With binary-encounter-Bethe (BEB) theory on G0W0 levels//ωB97X-D3(BJ), we obtain for gaseous HfCl2(NEt2) (name: dichloro(diethylamido)hafnium) (remark: not checked against measurements) a total electron ionization cross section at 8 eV of 0.192 Å², a total electron ionization cross section at 10 eV of 0.676 Å², a total electron ionization cross section at 12 eV of 1.41 Å², a total electron ionization cross section at 15 eV of 4.52 Å², a total electron ionization cross section at 20 eV of 10.4 Å² and a total electron ionization cross section at 30 eV of 18.5 Å².
Calculations on gaseous Ni(C2Me2)(CO)3 (name: (2-butyne)tricarbonylnickel) with binary-encounter-Bethe (BEB) theory on G0W0 levels//ωB97X-D3(BJ) (remark: not checked against measurements) yield a total electron ionization cross section at 8 eV of 0.0622 Å², a total electron ionization cross section at 10 eV of 0.623 Å², a total electron ionization cross section at 12 eV of 1.42 Å², a total electron ionization cross section at 15 eV of 2.61 Å², a total electron ionization cross section at 20 eV of 6.73 Å² and a total electron ionization cross section at 30 eV of 13.6 Å².
Calculations on gaseous Zr(NH2)(NMe2)2 (name: amidobis(dimethylamido)zirconium) with binary-encounter-Bethe (BEB) theory on G0W0 levels//ωB97X-D3(BJ) (remark: not checked against measurements) yield a total electron ionization cross section at 8 eV of 0.812 Å², a total electron ionization cross section at 10 eV of 2.04 Å², a total electron ionization cross section at 12 eV of 3.60 Å², a total electron ionization cross section at 15 eV of 6.39 Å², a total electron ionization cross section at 20 eV of 12.0 Å² and a total electron ionization cross section at 30 eV of 19.7 Å².
With binary-encounter-Bethe (BEB) theory on G0W0 levels//ωB97X-D3(BJ), we obtain for gaseous SrMe2 (name: dimethylstrontium) (remark: not checked against measurements) a total electron ionization cross section at 8 eV of 0.349 Å², a total electron ionization cross section at 10 eV of 1.61 Å², a total electron ionization cross section at 12 eV of 2.73 Å², a total electron ionization cross section at 15 eV of 5.18 Å², a total electron ionization cross section at 20 eV of 8.17 Å² and a total electron ionization cross section at 30 eV of 11.6 Å².
With binary-encounter-Bethe (BEB) theory on G0W0 levels//ωB97X-D3(BJ), we obtain for gaseous RuH(CO) (name: carbonylhydridoruthenium) (remark: not checked against measurements) a total electron ionization cross section at 8 eV of 0.00647 Å², a total electron ionization cross section at 10 eV of 0.607 Å², a total electron ionization cross section at 12 eV of 1.54 Å², a total electron ionization cross section at 15 eV of 2.96 Å², a total electron ionization cross section at 20 eV of 5.29 Å² and a total electron ionization cross section at 30 eV of 8.23 Å².
Calculations on gaseous PdCp(allyl) (name: (allyl)(cyclopentadienyl)palladium) with binary-encounter-Bethe (BEB) theory on G0W0 levels//ωB97X-D3(BJ) (remark: not checked against measurements) yield a total electron ionization cross section at 8 eV of 0.192 Å², a total electron ionization cross section at 10 eV of 1.26 Å², a total electron ionization cross section at 12 eV of 2.89 Å², a total electron ionization cross section at 15 eV of 6.16 Å², a total electron ionization cross section at 20 eV of 12.0 Å² and a total electron ionization cross section at 30 eV of 20.2 Å².
Calculations on gaseous Ta(OEt) (name: ethoxotantalum) with binary-encounter-Bethe (BEB) theory on G0W0 levels//ωB97X-D3(BJ) (remark: not checked against measurements) yield a total electron ionization cross section at 8 eV of 1.15 Å², a total electron ionization cross section at 10 eV of 2.76 Å², a total electron ionization cross section at 12 eV of 4.06 Å², a total electron ionization cross section at 15 eV of 5.97 Å², a total electron ionization cross section at 20 eV of 8.89 Å² and a total electron ionization cross section at 30 eV of 12.5 Å².
With binary-encounter-Bethe (BEB) theory on G0W0 levels//ωB97X-D3(BJ), we obtain for gaseous MoCp(OH)2 (name: (cyclopentadienyl)dihydroxomolybdenum) (remark: not checked against measurements; a ground state's spin is unsure) a total electron ionization cross section at 8 eV of 0.560 Å², a total electron ionization cross section at 10 eV of 1.40 Å², a total electron ionization cross section at 12 eV of 2.69 Å², a total electron ionization cross section at 15 eV of 5.26 Å², a total electron ionization cross section at 20 eV of 9.88 Å² and a total electron ionization cross section at 30 eV of 16.4 Å².
With binary-encounter-Bethe (BEB) theory on G0W0 levels//ωB97X-D3(BJ), we obtain for gaseous TaO(NH2) (name: amidooxotantalum) (remark: not checked against measurements; spin-contaminated) a total electron ionization cross section at 8 eV of 0.256 Å², a total electron ionization cross section at 10 eV of 0.975 Å², a total electron ionization cross section at 12 eV of 1.66 Å², a total electron ionization cross section at 15 eV of 3.10 Å², a total electron ionization cross section at 20 eV of 5.24 Å² and a total electron ionization cross section at 30 eV of 7.83 Å².
Calculations on gaseous NiCp(allyl) (name: (allyl)(cyclopentadienyl)nickel) with binary-encounter-Bethe (BEB) theory on G0W0 levels//ωB97X-D3(BJ) (remark: not checked against measurements) yield a total electron ionization cross section at 8 eV of 0.122 Å², a total electron ionization cross section at 10 eV of 0.920 Å², a total electron ionization cross section at 12 eV of 2.07 Å², a total electron ionization cross section at 15 eV of 4.49 Å², a total electron ionization cross section at 20 eV of 9.29 Å² and a total electron ionization cross section at 30 eV of 16.5 Å².
With binary-encounter-Bethe (BEB) theory on G0W0 levels//ωB97X-D3(BJ), we obtain for gaseous Al(MeCp) (name: (methylcyclopentadienyl)aluminium) (remark: not checked against measurements) a total electron ionization cross section at 8 eV of 0.0412 Å², a total electron ionization cross section at 10 eV of 1.16 Å², a total electron ionization cross section at 12 eV of 2.59 Å², a total electron ionization cross section at 15 eV of 4.79 Å², a total electron ionization cross section at 20 eV of 8.89 Å² and a total electron ionization cross section at 30 eV of 14.3 Å².
Calculations on gaseous Hf(NEtMe) (name: (ethylmethylamido)hafnium) with binary-encounter-Bethe (BEB) theory on G0W0 levels//ωB97X-D3(BJ) (remark: not checked against measurements) yield a total electron ionization cross section at 8 eV of 1.50 Å², a total electron ionization cross section at 10 eV of 3.23 Å², a total electron ionization cross section at 12 eV of 4.77 Å², a total electron ionization cross section at 15 eV of 7.04 Å², a total electron ionization cross section at 20 eV of 10.8 Å² and a total electron ionization cross section at 30 eV of 15.5 Å².
With binary-encounter-Bethe (BEB) theory on G0W0 levels//ωB97X-D3(BJ), we obtain for gaseous Hf(O)H (name: hydridooxohafnium) (remark: not checked against measurements) a total electron ionization cross section at 8 eV of 0.0907 Å², a total electron ionization cross section at 10 eV of 0.466 Å², a total electron ionization cross section at 12 eV of 1.07 Å², a total electron ionization cross section at 15 eV of 2.46 Å², a total electron ionization cross section at 20 eV of 4.21 Å² and a total electron ionization cross section at 30 eV of 6.10 Å².
Calculations on gaseous Hf(NCO) (name: (isocyanato)hafnium) with binary-encounter-Bethe (BEB) theory on G0W0 levels//ωB97X-D3(BJ) (remark: not checked against measurements) yield a total electron ionization cross section at 8 eV of 0.566 Å², a total electron ionization cross section at 10 eV of 1.79 Å², a total electron ionization cross section at 12 eV of 2.89 Å², a total electron ionization cross section at 15 eV of 4.42 Å², a total electron ionization cross section at 20 eV of 6.55 Å² and a total electron ionization cross section at 30 eV of 9.07 Å².
Calculations on gaseous Hf(MeCp)2(OMe) (name: methoxobis(methylcyclopentadienyl)hafnium) with binary-encounter-Bethe (BEB) theory on G0W0 levels//ωB97X-D3(BJ) (remark: not checked against measurements) yield a total electron ionization cross section at 8 eV of 0.911 Å², a total electron ionization cross section at 10 eV of 2.50 Å², a total electron ionization cross section at 12 eV of 4.74 Å², a total electron ionization cross section at 15 eV of 9.22 Å², a total electron ionization cross section at 20 eV of 18.0 Å² and a total electron ionization cross section at 30 eV of 30.3 Å².
With binary-encounter-Bethe (BEB) theory on Hartree-Fock orbitals with an ωB97M-V threshold, we obtain for gaseous Mo(CO)5(NMe3) (name: pentacarbonyl(trimethylamine)molybdenum) (remark: not checked against measurements) a total electron ionization cross section at 8 eV of 0.257 Å², a total electron ionization cross section at 10 eV of 1.41 Å², a total electron ionization cross section at 12 eV of 2.52 Å², a total electron ionization cross section at 15 eV of 4.08 Å², a total electron ionization cross section at 20 eV of 8.46 Å² and a total electron ionization cross section at 30 eV of 17.2 Å².
Calculations on gaseous MoO(Me-amd)2 (name: bis(N,N'-dimethylacetamidinato)oxomolybdenum) with binary-encounter-Bethe (BEB) theory on G0W0 levels//ωB97X-D3(BJ) (remark: not checked against measurements) yield a total electron ionization cross section at 8 eV of 0.774 Å², a total electron ionization cross section at 10 eV of 2.02 Å², a total electron ionization cross section at 12 eV of 3.84 Å², a total electron ionization cross section at 15 eV of 7.74 Å², a total electron ionization cross section at 20 eV of 16.1 Å² and a total electron ionization cross section at 30 eV of 28.1 Å².
With binary-encounter-Bethe (BEB) theory on G0W0 levels//ωB97X-D3(BJ), we obtain for gaseous Mo(O)EtCl (name: chloro(ethyl)oxomolybdenum) (remark: not checked against measurements; a ground state's spin is unsure) a total electron ionization cross section at 8 eV of 0.0706 Å², a total electron ionization cross section at 10 eV of 0.477 Å², a total electron ionization cross section at 12 eV of 1.11 Å², a total electron ionization cross section at 15 eV of 3.00 Å², a total electron ionization cross section at 20 eV of 6.63 Å² and a total electron ionization cross section at 30 eV of 11.6 Å².
With binary-encounter-Bethe (BEB) theory on G0W0 levels//ωB97X-D3(BJ), we obtain for gaseous SnH2(NMe2) (name: (dimethylamido)dihydridotin) (remark: not checked against measurements) a total electron ionization cross section at 8 eV of 0.0729 Å², a total electron ionization cross section at 10 eV of 0.596 Å², a total electron ionization cross section at 12 eV of 1.36 Å², a total electron ionization cross section at 15 eV of 3.02 Å², a total electron ionization cross section at 20 eV of 6.28 Å² and a total electron ionization cross section at 30 eV of 10.6 Å².
With binary-encounter-Bethe (BEB) theory on Hartree-Fock orbitals with an ωB97M-V threshold, we obtain for gaseous PdCpH (name: (cyclopentadienyl)hydridopalladium) (remark: not checked against measurements) a total electron ionization cross section at 8 eV of 0.0714 Å², a total electron ionization cross section at 10 eV of 0.810 Å², a total electron ionization cross section at 12 eV of 1.62 Å², a total electron ionization cross section at 15 eV of 3.25 Å², a total electron ionization cross section at 20 eV of 6.63 Å² and a total electron ionization cross section at 30 eV of 11.6 Å².
With binary-encounter-Bethe (BEB) theory on G0W0 levels//ωB97X-D3(BJ), we obtain for gaseous Al(vinyl)2 (name: divinylaluminium) (remark: not checked against measurements) a total electron ionization cross section at 8 eV of 0.0838 Å², a total electron ionization cross section at 10 eV of 0.485 Å², a total electron ionization cross section at 12 eV of 1.51 Å², a total electron ionization cross section at 15 eV of 3.43 Å², a total electron ionization cross section at 20 eV of 6.68 Å² and a total electron ionization cross section at 30 eV of 11.0 Å².
Calculations on gaseous Mo(EtCp)2H2 (name: bis(ethylcyclopentadienyl)dihydridomolybdenum) with binary-encounter-Bethe (BEB) theory on G0W0 levels//ωB97X-D3(BJ) (remark: not checked against measurements) yield a total electron ionization cross section at 8 eV of 0.662 Å², a total electron ionization cross section at 10 eV of 2.08 Å², a total electron ionization cross section at 12 eV of 4.55 Å², a total electron ionization cross section at 15 eV of 9.92 Å², a total electron ionization cross section at 20 eV of 19.6 Å² and a total electron ionization cross section at 30 eV of 33.1 Å².
With binary-encounter-Bethe (BEB) theory on G0W0 levels//ωB97X-D3(BJ), we obtain for gaseous In(MeCp)Me2 (name: dimethyl(methylcyclopentadienyl)indium) (remark: not checked against measurements) a total electron ionization cross section at 8 eV of 0.0385 Å², a total electron ionization cross section at 10 eV of 1.03 Å², a total electron ionization cross section at 12 eV of 2.29 Å², a total electron ionization cross section at 15 eV of 5.26 Å², a total electron ionization cross section at 20 eV of 11.1 Å² and a total electron ionization cross section at 30 eV of 19.4 Å².
With binary-encounter-Bethe (BEB) theory on G0W0 levels//ωB97X-D3(BJ), we obtain for gaseous Zr(MeCp)2Me(OMe) (name: methoxo(methyl)bis(methylcyclopentadienyl)zirconium) (remark: not checked against measurements) a total electron ionization cross section at 8 eV of 0.00970 Å², a total electron ionization cross section at 10 eV of 1.37 Å², a total electron ionization cross section at 12 eV of 3.57 Å², a total electron ionization cross section at 15 eV of 8.41 Å², a total electron ionization cross section at 20 eV of 18.0 Å² and a total electron ionization cross section at 30 eV of 31.5 Å².